Simulation summary

With DFT-LDA, we obtain for Hg₂Cd₂MgTe₅ (Imm2) an enthalpy of formation of -0.37 eV/atom. Calculations on K₂CsF₃ (P3̄m1) with DFT (PBEsol) yield a volume per atom of 21.1 Å^3/atom. Calculations on Ti₂S₃Se (C2/m) with r2SCAN+D3(BJ) yield a volume per atom of 19.8 Å^3/atom. Calculations on AlMo₄TiC₂ (P6̄m2) with MACE-MPA-0 (machine-learned potential) (remark: without LO-TO splitting) yield a maximum zone-center phonon frequency (no LO-TO splitting) of 432 1/cm. With r2SCAN meta-GGA, we obtain for MoN₂ (P6₃/mmc) (10 GPa) a relative volume variation of -2.760 %. Calculations on Pt₂GeSi (Fm3̄m) with MS2 yield a volume per atom of 14.7 Å^3/atom. With MACE-MPA-0 (machine-learned potential), we obtain for Al₄InP₅ (I4̄m2) a lowest ω_opt(Γ) (< 0 if imaginary) of 72.10 1/cm. Calculations on AlZn₃ (Pm3̄m) with DFT-LDA yield a theoretical VBM–CBM gap of 0.00 eV. Calculations on Tl6MoO12 (R-3) with DFT (PBEsol) yield an enthalpy of formation of -0.98 eV/atom. With rev-vdW-DF2, we obtain for WC-type ZrTe ((101̄0) in-plane biaxial strain of +2.4%) an electronic density of states near the Fermi level (within about 0.2 eV) of 0.137 states/eV per atom, an E(ε) − E(0) of 14.70 meV/atom and a mean in-plane stress (negative in compression) of 4.107 GPa. With SCAN, we obtain for Cr₄N (Cmmm) (2.5 GPa) a volume per atom of 10.1 Å^3/atom. With r2SCAN+SOC, we obtain for PbSnZn₂Sb₄ (I4̄) (6 GPa) an electronic density of states near the Fermi level (within about 0.2 eV) of 0.049 states/eV per atom.